Computed values

We ran r2SCAN+U shifted to the HSE06 gap on LiCaUF₈ in I4̄ and found that its real part of the refractive index at 589 nm with the electric field perpendicular to c is 1.56 and its index of refraction along c at a wavelength of 589 nm is 1.61.

We ran r2SCAN+rVV10 shifted to the HSE06 gap on Ba₂MgBr₆ in P2₁/c and found that its n(589 nm) at 24° from the a axis is 1.89, its n at 589 nm along the indicatrix axis 57° from the crystallographic c axis is 1.90 and its n (E ∥ b, λ = 589 nm) is 1.90.

We ran r2SCAN+rVV10 shifted to the HSE06 gap on Al(SeH)Se in Pma2 and found that its index of refraction for a-polarized light (589 nm) is 2.28, its n (E ∥ b, λ = 589 nm) is 2.33 and its index of refraction along c at a wavelength of 589 nm is 2.41.

When LiNpICl₄ in C2/m is calculated with r2SCAN+rVV10 shifted to the HSE06 gap, the principal refractive index at 589 nm approximately along b* is 1.93, the refractive index (589 nm, nearly ⊥ bc plane) is 1.97 and the n at 589 nm along the indicatrix axis 4° from the crystallographic c axis is 2.07.

We ran r2SCAN+rVV10 shifted to the HSE06 gap on AuInSe2 in P-421m and found that its real part of the refractive index at 589 nm with the electric field perpendicular to c is 3.02 and its index of refraction along c at a wavelength of 589 nm is 3.13.

We ran r2SCAN+U shifted to the HSE06 gap on Cr₂TiO₄ in I4₁/amd and found that its real part of the refractive index at 589 nm with the electric field perpendicular to c is 2.27 and its index of refraction along c at a wavelength of 589 nm is 2.23.

When C₇H₇Cl₅Ru in P1̄ is calculated with r2SCAN+rVV10 shifted to the HSE06 gap, the index of refraction at 45° to the b-axis for a wavelength of 589 nm is 1.83, the n(589 nm) at 42° from the a axis is 1.88 and the n(589 nm) at 53° from the a axis is 1.96.

We ran r2SCAN shifted to the HSE06 gap on BaPb(CO₃)₂ in C2/c and found that its n at 589 nm along the indicatrix axis 26° from the crystallographic c axis is 1.68, its n(589 nm) at 49° from the a axis is 1.85 and its n (E ∥ b, λ = 589 nm) is 1.86.

We ran r2SCAN+rVV10 shifted to the HSE06 gap on MgScInBr₆ in P312 and found that its real part of the refractive index at 589 nm with the electric field perpendicular to c is 2.07 and its index of refraction along c at a wavelength of 589 nm is 2.10.

When C₁₁H₁₃NO in P2₁ is calculated with r2SCAN+rVV10 shifted to the HSE06 gap, the n (E ∥ b, λ = 589 nm) is 1.65, the n at 589 nm along the indicatrix axis 26° from the crystallographic c axis is 1.76 and the n(589 nm) at 43° from the a axis is 1.88.

We ran r2SCAN shifted to the HSE06 gap on ordered Ba₀.₅Sr₀.₅CeO₃ in P2₁/m and found that its n (E ∥ b, λ = 589 nm) is 2.09, its n at 589 nm along the indicatrix axis 23° from the crystallographic c axis is 2.10 and its n(589 nm) at 23° from the a axis is 2.11.

When Na₃Sr₃Bi₂P in P6̄2m is calculated with r2SCAN+rVV10 shifted to the HSE06 gap, the real part of the refractive index at 589 nm with the electric field perpendicular to c is 4.05 and the index of refraction along c at a wavelength of 589 nm is 3.19.

When Na₂CeVO₄ in P2/m is calculated with r2SCAN+U shifted to the HSE06 gap, the n(589 nm) nearly ⊥ ab is 1.91, the n (E ∥ b, λ = 589 nm) is 3.10 and the n(589 nm) at 5° from the a axis is 3.61.

We ran r2SCAN+U shifted to the HSE06 gap on Fe₄OF₇ in Cmc2₁ and found that its index of refraction for a-polarized light (589 nm) is 1.77, its n (E ∥ b, λ = 589 nm) is 1.65 and its index of refraction along c at a wavelength of 589 nm is 1.90.

We ran r2SCAN shifted to the HSE06 gap on OsGa₂ in Fddd and found that its index of refraction for a-polarized light (589 nm) is 6.76, its n (E ∥ b, λ = 589 nm) is 5.53 and its index of refraction along c at a wavelength of 589 nm is 6.78.

We ran r2SCAN shifted to the HSE06 gap on CaLu₂S₄ in Pnma and found that its index of refraction for a-polarized light (589 nm) is 2.51, its n (E ∥ b, λ = 589 nm) is 2.55 and its index of refraction along c at a wavelength of 589 nm is 2.44.

When Rb2Li2CeTe4 in C2/m is calculated with r2SCAN+rVV10 shifted to the HSE06 gap, the n (E ∥ b, λ = 589 nm) is 3.01, the index of refraction along c at a wavelength of 589 nm is 2.90 and the refractive index n at 589 nm for polarisation normal to (100) is 3.55.

We ran r2SCAN+rVV10 shifted to the HSE06 gap on K₂ZnSiTe₄ in I4̄2m and found that its real part of the refractive index at 589 nm with the electric field perpendicular to c is 2.73 and its index of refraction along c at a wavelength of 589 nm is 3.09.

When double half-Heusler Ti₂Ni₂InSb is calculated with r2SCAN shifted to the HSE06 gap, the real part of the refractive index at 589 nm with the electric field perpendicular to c is 4.61 and the index of refraction along c at a wavelength of 589 nm is 4.50.

When Sr2Ti3O8 in C2/m is calculated with r2SCAN shifted to the HSE06 gap, the index of refraction for a-polarized light (589 nm) is 2.00, the n (E ∥ b, λ = 589 nm) is 2.13 and the refractive index n for 589 nm light polarised normal to (001) is 2.14.

We ran r2SCAN shifted to the HSE06 gap on EuYCuSeS₂ in Cmcm and found that its index of refraction for a-polarized light (589 nm) is 2.44, its n (E ∥ b, λ = 589 nm) is 2.49 and its index of refraction along c at a wavelength of 589 nm is 2.47.

We ran r2SCAN+rVV10 shifted to the HSE06 gap on MgAl₂Te₄ in I4̄2m and found that its real part of the refractive index at 589 nm with the electric field perpendicular to c is 2.80 and its index of refraction along c at a wavelength of 589 nm is 2.77.

We ran r2SCAN+rVV10 shifted to the HSE06 gap on C₂₆H₃₂N₆NiO₈ in P1̄ and found that its index of refraction at 4° to the b-axis for a wavelength of 589 nm is 1.77, its n at 589 nm along the indicatrix axis 16° from the crystallographic c axis is 1.84 and its refractive index (589 nm, nearly ⊥ bc plane) is 1.87.

We ran r2SCAN+U shifted to the HSE06 gap on CrW₃(PO₄)₆ in P1 and found that its n(589 nm) at 56° from the a axis is 1.81, its n(589 nm) at 41° from the a axis is 1.84 and its index of refraction at 29° to the b-axis for a wavelength of 589 nm is 1.89.

We ran r2SCAN shifted to the HSE06 gap on Na₃ZrV₂Se₆ in C2/m and found that its n at 589 nm along the indicatrix axis 15° from the crystallographic c axis is 2.56, its n(589 nm) at 30° from the a axis is 2.60 and its index of refraction at 28° to the b-axis for a wavelength of 589 nm is 3.09.

We ran r2SCAN+rVV10 shifted to the HSE06 gap on HgTaI₆ in C2/m and found that its n(589 nm) at 55° from the a axis is 0.44, its n (E ∥ b, λ = 589 nm) is 3.01 and its n at 589 nm along the indicatrix axis 34° from the crystallographic c axis is 3.32.

When Cm₂SiO₄(CO₃) in P1̄ is calculated with r2SCAN shifted to the HSE06 gap, the n at 589 nm along the indicatrix axis 15° from the crystallographic c axis is 1.81, the index of refraction at 26° to the b-axis for a wavelength of 589 nm is 1.88 and the n(589 nm) at 39° from the a axis is 1.89.

When Zn₂AlAsO₆ in C2/c is calculated with r2SCAN shifted to the HSE06 gap, the n(589 nm) at 15° from the a axis is 1.87, the n at 589 nm along the indicatrix axis 23° from the crystallographic c axis is 1.89 and the n (E ∥ b, λ = 589 nm) is 1.90.

We ran r2SCAN+rVV10 shifted to the HSE06 gap on C21H21NO in P1 and found that its n at 589 nm along the indicatrix axis 40° from the crystallographic c axis is 1.70, its index of refraction at 14° to the b-axis for a wavelength of 589 nm is 1.90 and its n(589 nm) at 34° from the a axis is 2.04.

We ran r2SCAN+rVV10 shifted to the HSE06 gap on KTbSiS₄ in P2₁ and found that its n(589 nm) nearly ⊥ ab is 2.19, its n (E ∥ b, λ = 589 nm) is 2.23 and its n(589 nm) at 5° from the a axis is 2.29.

When Tl₃In₃CrBr₈ in C2/m is calculated with r2SCAN+U+rVV10 shifted to the HSE06 gap, the refractive index (589 nm, nearly ⊥ bc plane) is 2.21, the n at 589 nm along the indicatrix axis 21° from the crystallographic c axis is 2.26 and the index of refraction at 20° to the b-axis for a wavelength of 589 nm is 2.26.

When C6H9Cl3O in P21/c is calculated with r2SCAN+rVV10 shifted to the HSE06 gap, the refractive index (589 nm, nearly ⊥ bc plane) is 1.60, the n (E ∥ b, λ = 589 nm) is 1.65 and the n at 589 nm along the indicatrix axis 4° from the crystallographic c axis is 1.66.